When the reaction [C7H7N]H* + Hf(NMe2)4 → [C7H7N]Hf(NMe2)3* + HNMe2 (Hf(NMe2)4 = tetrakis(dimethylamido)hafnium) at a full inhibitor layer of p-toluidine (bound by toluidine + OH* → C7H8N* + H2O; 4.2 per nm²), less one molecule per cell, on OH-terminated amorphous HfO$_{2}$ (6.7 OH nm⁻²) (10 Pa gas pressure, 1.19 nm² cell) is calculated with transition-state theory on ωB97M-V//r2SCAN+rVV10 (remark: not checked against measurements; an unconfirmed saddle; one patch of a glass that a learned potential made; other bonds change too; with estimated vibrations), the log10 of the net rate per site in s⁻¹ at 150 °C, for this reaction in the absence of competing ones is -17.6, the log10 of the net rate per site in s⁻¹ at 250 °C, for this reaction in the absence of competing ones is -15.4 and the log10 of the net rate per site in s⁻¹ at 350 °C, for this reaction in the absence of competing ones is -13.9. When the reaction C8H18O3P* + H2 → OctPO3H2 + H* at a full inhibitor layer of octylphosphonic acid (bound by OctPO3H2 + OH* → PC8H18O3* + H2O; 4.1 per nm²) on OH-terminated amorphous SiO$_{2}$ (4.1 OH nm⁻²) (10 Pa gas pressure, 1.45 nm² cell) is calculated with transition-state theory on r2SCAN+rVV10 (remark: this method missed its lab check on layers' densities and losses; one patch of a glass that a learned potential made; the loss may only thin the layer; the reference surface relaxed to a lower form; the slab has a lower form), the log10 of the net rate per site in s⁻¹ at 150 °C, for this reaction in the absence of competing ones is -17.0, the log10 of the net rate per site in s⁻¹ at 250 °C, for this reaction in the absence of competing ones is -13.0, the log10 of the net rate per site in s⁻¹ at 350 °C, for this reaction in the absence of competing ones is -10.4 and the log10 of the net rate per site in s⁻¹ at 450 °C, for this reaction in the absence of competing ones is -8.6. When the reaction Ru(cymene)(chd) → Ru(chd)* + cymene* (Ru(cymene)(chd) = (1,3-cyclohexadiene)(p-cymene)ruthenium) at a full inhibitor layer of bis(dimethylamino)dimethylsilane (bound by SiMe2(NMe2)2 → SiC4H12N* + C2H6N*; 1.1 per nm²) on clean TiN (100) facet (10 Pa gas pressure, 1.78 nm² cell) is calculated with transition-state theory on r2SCAN+rVV10 (remark: not checked against measurements; from a constrained structure, not a true saddle; its electronic state is in doubt; the final products' energy is unknown; with estimated vibrations), the log10 of the net rate per site in s⁻¹ at 150 °C, for this reaction in the absence of competing ones is -52.6, the log10 of the net rate per site in s⁻¹ at 250 °C, for this reaction in the absence of competing ones is -43.1 and the log10 of the net rate per site in s⁻¹ at 350 °C, for this reaction in the absence of competing ones is -36.5. When the reaction [C3H5O]* + MoCl5 → Cl* + [C3H5O]MoCl4 at a full inhibitor layer of acetone (bound by acetone → C3H5O* + ½ H2; 4.7 per nm²) on clean W(110) (10 Pa gas pressure, 1.48 nm² cell) is calculated with transition-state theory on rev-vdW-DF2//r2SCAN+rVV10 (remark: not checked against measurements; each molecule is taken to wait as the bound ion; from a constrained structure, not a true saddle; the adsorbed precursor is ionized, so this holds only at about one per cell; the top may be a constrained point on the way into the layer; with estimated vibrations), the log10 of the net rate per site in s⁻¹ at 250 °C, for this reaction in the absence of competing ones is -1.3, the log10 of the net rate per site in s⁻¹ at 400 °C, for this reaction in the absence of competing ones is -0.6 and the log10 of the net rate per site in s⁻¹ at 550 °C, for this reaction in the absence of competing ones is -0.6. When the reaction C3H9Si* → CH3* + C2H6Si* at a full inhibitor layer of (dimethylamino)trimethylsilane (bound by SiMe3(NMe2) → SiC3H9* + C2H6N*; 1.3 per nm²) on bare C54-TiSi$_{2}$(001) slab (slab cell with a surface area of 1.57 nm²) is calculated with transition-state theory on rev-vdW-DF2//r2SCAN+rVV10 (remark: r2SCAN+rVV10 missed its lab check on layers' densities and losses; faster ways of decomposing weren't searched; the product can fall back, so it assumes a further step that takes 1 s; the products may lie far above their lowest places; the slab has a lower form; with estimated vibrations), the log10 of the net rate per site in s⁻¹ at 150 °C, for this reaction in the absence of competing ones is -5.5, the log10 of the net rate per site in s⁻¹ at 250 °C, for this reaction in the absence of competing ones is -4.4, the log10 of the net rate per site in s⁻¹ at 350 °C, for this reaction in the absence of competing ones is -3.7 and the log10 of the net rate per site in s⁻¹ at 450 °C, for this reaction in the absence of competing ones is -3.2. When the reaction [C4H9S]* + Si(NCO)4 → NCO* + [C4H9S]Si(NCO)3 at a full inhibitor layer of butanethiol (bound by BuSH → C4H9S* + ½ H2; 5.9 per nm²) on clean Mo(110) (10 Pa gas pressure, 1.54 nm² cell) is calculated with transition-state theory on r2SCAN+rVV10 (remark: not checked against measurements; from a constrained structure, not a true saddle; the top may be a constrained point on the way into the layer; with estimated vibrations), the log10 of the net rate per site in s⁻¹ at 150 °C, for this reaction in the absence of competing ones is -26.6, the log10 of the net rate per site in s⁻¹ at 250 °C, for this reaction in the absence of competing ones is -22.7 and the log10 of the net rate per site in s⁻¹ at 350 °C, for this reaction in the absence of competing ones is -20.0. When the reaction HfCl4 → HfCl3* + Cl* at a full inhibitor layer of aniline (bound by aniline → C6H6N* + ½ H2; 2.4 per nm²), less one molecule per cell, on clean Ta(110) (10 Pa gas pressure, 1.23 nm² cell) is calculated with transition-state theory on rev-vdW-DF2//r2SCAN+rVV10 (remark: not checked against measurements; the product can fall back, so it assumes a further step that takes 1 s; with estimated vibrations), the log10 of the net rate per site in s⁻¹ at 150 °C, for this reaction in the absence of competing ones is -5.8, the log10 of the net rate per site in s⁻¹ at 250 °C, for this reaction in the absence of competing ones is -4.5 and the log10 of the net rate per site in s⁻¹ at 350 °C, for this reaction in the absence of competing ones is -3.6. We ran transition-state theory on rev-vdW-DF2//r2SCAN+rVV10 on the reaction [C6H5S]* + Ru(tmm)(CO)3 → [C6H5S]Ru(tmm)(CO)2* + CO (Ru(tmm)(CO)3 = tricarbonyl(trimethylenemethane)ruthenium) at a full inhibitor layer of benzenethiol (bound by PhSH → C6H5S* + ½ H2; 1.9 per nm²) on clean Ru(0001) (10 Pa gas pressure, 1.57 nm² cell) (remark: not checked against measurements; from a constrained structure, not a true saddle; with estimated vibrations) and found that its log10 of the net rate per site in s⁻¹ at 150 °C, for this reaction in the absence of competing ones is -8.6, its log10 of the net rate per site in s⁻¹ at 250 °C, for this reaction in the absence of competing ones is -7.2 and its log10 of the net rate per site in s⁻¹ at 350 °C, for this reaction in the absence of competing ones is -6.2.